Computed values

C2NbV in P-6m2 by LDA => density of states within about 0.4 eV of the Fermi level 0.822 states/eV per atom, largest spin moment on one atom 0.001 μB
Al5Co2Cu2Ni in P4mm, silicon-for-aluminum substitution (SiAl) (site 2 of 5), 20% Si by LDA => density of states within about 0.4 eV of the Fermi level 0.408 states/eV per atom, spin polarisation near the Fermi level -1.60 %, net spin moment of the cell 0.529 μB, largest spin moment on one atom 0.370 μB
Hf3S2Se3Te in P3m1 by optB88-vdW => density of states within about 0.4 eV of the Fermi level 0.140 states/eV per atom
AlIn in P4/mmm by GGA-PBEsol => density of states within about 0.4 eV of the Fermi level 0.409 states/eV per atom, energy of mixing from In and Al in the I4/mmm structure 160.8 meV/atom
CHf4N2 in I4/mmm, oxygen-for-nitrogen substitution (ON), 1 in 10 by r²SCAN => density of states within about 0.4 eV of the Fermi level 0.401 states/eV per atom
fcc palladium by LDA (remark: doubtful) => density of states within about 0.4 eV of the Fermi level 1.579 states/eV per atom
CGa2O in R3m, fluorine-for-oxygen substitution (FO), 1 in 7 by r2SCAN+rVV10 => density of states within about 0.4 eV of the Fermi level 0.074 states/eV per atom
ReS8Ta2W in Pmm2 by rev-vdW-DF2 => density of states within about 0.4 eV of the Fermi level 0.218 states/eV per atom
Pd2AgSn2 in P3m1, neutral Pd vacancy (next to 3 Ag, 3 Pd and 5 Sn), 30-atom cell by rev-vdW-DF2 => density of states within about 0.4 eV of the Fermi level 0.340 states/eV per atom
RuCo3Al4 in P4/mmm, neutral Co-on-Al antisite (14-fold site), 32-atom cell by GGA-PBEsol => density of states within about 0.4 eV of the Fermi level 0.606 states/eV per atom, spin polarisation near the Fermi level -7.73 %
Ge3Si3Sn2 in P1 by GGA-PBEsol => density of states within about 0.4 eV of the Fermi level 0.074 states/eV per atom
Ge2PdPt3Si2 in Pm, arsenic-for-silicon substitution (AsSi) (next to 1 Pd and 5 Pt), 12.5% As by GGA-PBEsol => density of states within about 0.4 eV of the Fermi level 0.291 states/eV per atom
GeSi7 in R3 by GFN1-xTB (tight binding) => density of states within about 0.4 eV of the Fermi level 0.218 states/eV per atom
PdPtSi in F-43m, neutral platinum-site vacancy (VPt), 24-atom cell by rev-vdW-DF2 => density of states within about 0.4 eV of the Fermi level 0.420 states/eV per atom
NbSSe in P-6m2 by GFN1-xTB (tight binding) => density of states within about 0.4 eV of the Fermi level 1.069 states/eV per atom
WMoAl10 in P312, neutral W-on-Al antisite (site 5 of 5), 36-atom cell by GGA-PBE => density of states within about 0.4 eV of the Fermi level 0.263 states/eV per atom
CGeSi2 in R3m by TPSS => density of states within about 0.4 eV of the Fermi level 0.181 states/eV per atom
α-Ta2C in P-3m1, W substituting for Ta, 1 in 18 by GGA-PBEsol => density of states within about 0.4 eV of the Fermi level 0.293 states/eV per atom
Co2Zr in Fd-3m by r²SCAN => density of states within about 0.4 eV of the Fermi level 1.159 states/eV per atom
CaCuP in P63/mmc by LDA => density of states within about 0.4 eV of the Fermi level 0.199 states/eV per atom
AsIn3Sb2 in Cmc21 by RPBE+D3 => density of states within about 0.4 eV of the Fermi level 0.352 states/eV per atom
Ag (metallic silver) in Fm-3m, cadmium substitutional (CdAg), 1 in 27 by BLYP (remark: doubtful) => density of states within about 0.4 eV of the Fermi level 0.250 states/eV per atom
HgLi4Na2Pb in P4/mmm, neutral sodium-on-lead antisite (NaPb), 32-atom cell by GGA-PBE => density of states within about 0.4 eV of the Fermi level 0.378 states/eV per atom
AlCHfNb in P-3m1 by GGA-PBEsol => density of states within about 0.4 eV of the Fermi level 0.341 states/eV per atom
Al4Cu in Immm by r²SCAN => density of states within about 0.4 eV of the Fermi level 0.384 states/eV per atom
Ag3Ti in Pm-3m by GGA-PBEsol (remark: doubtful) => density of states within about 0.4 eV of the Fermi level 1.151 states/eV per atom
Ge2Ir3La in P6/mmm, neutral germanium-site vacancy (VGe), 36-atom cell by GGA-PBEsol => density of states within about 0.4 eV of the Fermi level 0.418 states/eV per atom
MoReS8W2 in Pmm2 by r²SCAN => density of states within about 0.4 eV of the Fermi level 0.222 states/eV per atom
PdNiSi2 in Pmm2 by LDA => density of states within about 0.4 eV of the Fermi level 0.281 states/eV per atom
Al8C3Si3 in P-1, neutral Si vacancy (8-fold site), 28-atom cell by GGA-PBEsol => density of states within about 0.4 eV of the Fermi level 0.247 states/eV per atom
Li5Bi in R32, neutral Li vacancy (next to 3 Bi and 9 Li), 24-atom cell by GGA-PBE => density of states within about 0.4 eV of the Fermi level 0.376 states/eV per atom
MoN2W in P3m1, hafnium-for-tungsten substitution (HfW) (site 2 of 2), 1 in 8 by AM05 => density of states within about 0.4 eV of the Fermi level 0.434 states/eV per atom